Simulation summary

Formula & Space group & System & Functional & Result \\
\hline
Co4Ni4N & I4/mmm & +3.6% axial strain in the [001] direction & SevenNet-l3i5 (machine-learned potential) & energy relative to the unstrained cell 11.51 meV/atom; uniaxial stress, positive in tension 10.28 GPa \\
ordered MoSe0.25Te1.75 & P3m1 & (0001) biaxial strain, ε_∥ = -3.6%, ε_⊥ = 0 & r²SCAN+rVV10 & energy relative to the unstrained cell 37.49 meV/atom; mean in-plane stress, positive in tension -7.029 GPa \\
NaMg2AlSeS3 & Cm & +1% biaxial strain in the (010) plane & PET-OMat-S (machine-learned potential) & energy relative to the unstrained cell 0.851 meV/atom; mean in-plane stress, positive in tension 0.577 GPa \\
In2Ga4TeS3Se2 & Cm & [010]–[001] shear strain: +1.5% & PET-OMAD-S+D3(BJ) (machine-learned potential) & energy relative to the unstrained cell 0.159 meV/atom; shear stress 0.136 GPa \\